DFT results

crystal	symmetry	case	functional	remark	result	experiment
C1 Mo2	Pnnm, orthorhombic	(010) slab, 5.2 Å film	r2SCAN meta-GGA	-	work function 3.6 eV	C1 Mo2 (phase not stated): work function 4.74 eV
Hf5S7Se3	-	Br substituting for S (site 6 of 7) in a sheet, 1 in 14	r²SCAN+rVV10	doubtful	net spin moment of the cell 0.333 μB; largest spin moment on one atom 0.042 μB	-
Ag1 Au6 Sr2 Zn1	C2/m, monoclinic	neutral hydrogen in an interstitial position, 30-atom cell, from the pure elements	r2SCAN meta-GGA	-	formation energy 0.3 eV	-
Cu2 La1 P2	I4/mmm, tetragonal	(100) slab, 3.9 Å film	r²SCAN+SOC	-	calculated band gap 0.0 eV	-
LiNbO3-type ZnGeO3	R3c, rhombohedral	selenium incorporated on the oxygen sublattice, 1 in 24	HSE06 hybrid DFT	-	lattice constant a 5.089 Å; lattice constant c 13.35 Å; mean distance from the doped site to its 3 nearest neighbours 2.273 Å; change in volume per atom 5.229 %	-
C2 Nb1 Ta1 V1	R3m, rhombohedral	phosphorus incorporated on the carbon sublattice (next to 3 Ta and 3 V), 1 in 14	vdW-DF3-opt2	-	density of states within about 0.4 eV of the Fermi level 0.488 states/eV per atom	-
Cu1 La1 O3	Pbcm, orthorhombic	-	SevenNet-0 (machine-learned potential)	-	bulk modulus 109 GPa	-
Ir3 W1	Pm-3m, cubic	neutral oxygen in an interstitial position, 32-atom cell	HSE06 hybrid DFT	-	density of states within about 0.4 eV of the Fermi level 0.493 states/eV per atom	-
As2 Mo1	C2/m, monoclinic	calcium incorporated on the molybdenum sublattice, 1 in 12	HISS	-	density of states within about 0.4 eV of the Fermi level 0.180 states/eV per atom	-
I3 Ni1	R-3, rhombohedral	2D form, 2 layers	r²SCAN+D3(BJ)	-	cleavage energy 0.2 J/m²	-
Co5 Nb1	Cmmm, orthorhombic	-	DFT (PBEsol)	-	magnetic moment 0.8 μB per atom	-
Mg1 P1 Sn1	P4/nmm, tetragonal	(100) slab, 17.5 Å film	r2SCAN meta-GGA	-	calculated band gap 0.0 eV	-
La2 O5 Pd2	P4_2/m, tetragonal	(110) slab, 9.4 Å film	TASK	-	electron affinity 1.6 eV	-
Ba2Sr2P2O	I4/mmm	-	WC	doubtful: it includes the strain energy of another functional's geometry	formation energy -1.6 eV per atom	-
FrCrSe2	R-3m	(11-20) surface, 7.7 Å film	r2SCAN meta-GGA	-	surface energy 0.3 J/m²	-
Al3 Ge1 Mn1 Si1 Y3	P-6, hexagonal	-	MACE-MPA-0 (machine-learned potential)	-	shear modulus (Hill average) 56.08 GPa; Young's modulus (Hill average) 135.8 GPa; highest zone-centre vibration of the computed cell 276.9 cm⁻¹; energy of mixing from Y3MnAl3Si2 and Y3MnAl3Ge2 in the P-62m structure 1.943 meV/atom; Poisson's ratio (Hill average) 0.211; longitudinal speed of sound in a polycrystal 5.680 km/s	-
hexagonal Laves phase YbOs2	-	neutral osmium vacancy (6-fold site), 36-atom cell	r2SCAN meta-GGA	doubtful	density of states within about 0.4 eV of the Fermi level 3.070 states/eV per atom	-
As1 F5 K2 O1	I4mm, tetragonal	-	SevenNet-l3i5 (machine-learned potential)	-	volume 17 Å³ per atom	-
Ag3SiTe4	I-42m	(100) surface, 12.3 Å film	r2SCAN meta-GGA	-	calculated band gap 0.2 eV	-
Ag1 As1 O3	R-3, rhombohedral	(11-20) slab, 9.8 Å film	HISS	-	calculated smallest direct gap 3.464 eV	-
Ba6 Ir1 Pt2	R-3, rhombohedral	copper incorporated on the iridium sublattice, 1 in 4	r2SCAN meta-GGA	-	lattice constant a 7.873 Å; lattice constant c 22.57 Å; mean distance from the doped site to its 6 nearest neighbours 3.261 Å; change in volume per atom 0.954 %	-
Ge3 Ni1 Pt2 Ti3	P3m1, trigonal	(11-20) slab, 8.2 Å film	r2SCAN meta-GGA	-	surface energy 2.2 J/m²	-
Fe5 Si1	P-3m1, trigonal	(10-10) slab, 13.6 Å film	DFT-LDA	doubtful: it includes the strain energy of another functional's geometry	surface energy 3.5 J/m²	-
Ir1 Rh2 W1	Amm2, orthorhombic	neutral iridium antisite on the tungsten site (site 2 of 2), 32-atom cell, from the pure elements	vdW-DF-C09	doubtful: it includes the strain energy of another functional's geometry	formation energy 1.6 eV	-